compound; space group; case; method; remark; ionization energy [eV]; measured
InIr2Nb2Sb; I-42d; (001) slab, top layer Nb2InSb, then 2 Ir, from the bulk band edges; r2SCAN; -; 4.42; -
InNaK2Sb2; Cmce; (110) slab, top layer K, then Sb and In, from the bulk band edges; HSE06; -; 3.91; -
tetragonal TiBaO3; P4mm; (100) slab, top layer half a plane of TiO2, then BaO, from the bulk band edges; HSE06; -; 6.52; -
GdVO4; I41/a; (001) surface, ending in 2 O over GdV, from the bulk band edges; HSE06; -; 8.23; -
Ba3P2O; Pbam; (010) slab, top layer Ba, then O, from the bulk band edges; r2SCAN+rVV10; The ionisation energy lies outside the usual range, so it may be wrong; 1.42; -
MgS; F-43m; (210) slab, top layer half a plane of S, then Mg, from the bulk band edges; HSE06; -; 7.38; -
CuSmSrS3; Pnma; (101) slab, top layer Cu, then half a plane of S and S, from the bulk band edges; HSE06; 4f levels left out; 6.31; -
SiO2; C2/m; (010) slab, top layer O, then 2 Si, from the bulk band edges; HSE06; -; 9.47; SiO2 (amorphous): ionisation energy 9.4 eV
YAgC2O6; C2/c; (22-1) slab, top layer O, then O and 2 O, from the bulk band edges; HSE06; -; 7.59; -
Sr2CoB2O6; C2/m; (20-1) slab, top layer O, then B, from the bulk band edges; r2SCAN+U; -; 5.69; -
PbAlO(BO3); Pnma; (101) surface, ending in O over B, Pb, 2 O, Pb and O, from the bulk band edges; HSE06; -; 7.23; -
SrS3; P-42_1m; (001) slab, top layer 2 S, then S, from the bulk band edges; HSE06; -; 6.65; -